Calculated properties

Task: estimate the r2SCAN result for TaGaAl2 (I4/mmm).
Answer: G-modulus 111 GPa, elastic modulus 265 GPa, Poisson's ratio σ 0.20, D_calc 8.09 g cm⁻³, B 145 GPa and universal anisotropy factor AU 0.27

Q: What does r2SCAN+U give for TmCrTeO6 (P-31c)?
A: The G-modulus is 87.7 GPa, the elastic modulus is 225 GPa, the Poisson's ratio σ is 0.28, the D_calc is 6.87 g cm⁻³, the B is 166 GPa and the universal anisotropy factor AU is 0.42.

Q: What does r2SCAN give for BaAg2Zn3 (P6/mmm)?
A: The G-modulus is 21.3 GPa, the elastic modulus is 57.0 GPa, the Poisson's ratio σ is 0.34, the D_calc is 7.22 g cm⁻³, the B is 57.9 GPa and the universal anisotropy factor AU is 0.22.

Q: What does r2SCAN give for CaPdCd (Pnma)?
A: The G-modulus is 21.9 GPa, the elastic modulus is 58.9 GPa, the Poisson's ratio σ is 0.35, the D_calc is 6.42 g cm⁻³, the B is 63.7 GPa and the universal anisotropy factor AU is 0.61.